Ga3Li in Pm-3m, -2.4% biaxial strain in the (111) plane | DFT (PBE) (remark: doubtful) | average Fermi velocity 11.70 10⁵ m/s
IrCo2Al in Immm | DFT-LDA | average Fermi velocity 2.165 10⁵ m/s | spin polarization around the Fermi energy -49.44 % | maximum local spin moment 1.418 Bohr magnetons
L11 AgSbTe2 | PBEsol+D3(BJ) (remark: doubtful) | average Fermi velocity 6.534 10⁵ m/s
hcp Pd | rev-vdW-DF2 (remark: doubtful) | average Fermi velocity 2.236 10⁵ m/s
tetragonal titanium niobium nitride TiNbN2 in P4/mmm, no. 123, (110)-plane biaxial strain: +2.4%, cell clamped out of plane | DFT (r2SCAN) (remark: doubtful) | average Fermi velocity 7.158 10⁵ m/s
cubic La-Al compound La3Al in Pm-3m, no. 221 | PBE+D3(BJ) (remark: doubtful) | average Fermi velocity 3.134 10⁵ m/s
cubic Pd-Ag-Li compound Pd2AgLi in Fm-3m, no. 225 | DFT (PBEsol) | average Fermi velocity 3.308 10⁵ m/s
trigonal cobalt zinc oxide CoZnO2 in P3m1, no. 156, (0001) plane strained biaxially by -3% | DFT (PBEsol) (remark: not the ground state) | average Fermi velocity 1.111 10⁵ m/s | spin polarization around the Fermi energy -81.42 % | maximum local spin moment 2.309 Bohr magnetons
trigonal Pb-Sn-Bi compound PbSnBi2 in P3m1, no. 156, (0001) plane strained biaxially by -0.75% | DFT (PBE) (remark: doubtful) | average Fermi velocity 5.857 10⁵ m/s
monoclinic Ir-Rh-Co compound IrRhCo2 in P2/m, no. 10 | DFT (PBEsol) (remark: doubtful) | average Fermi velocity 2.309 10⁵ m/s
cubic In-Ag compound InAg3 in Fm-3m, no. 225 | DFT-LDA (remark: doubtful) | average Fermi velocity 13.63 10⁵ m/s
orthorhombic Pd-Fe-Pt-Ni compound PdFePtNi in Pmmm, no. 47 | DFT (PBE) (remark: doubtful) | average Fermi velocity 2.924 10⁵ m/s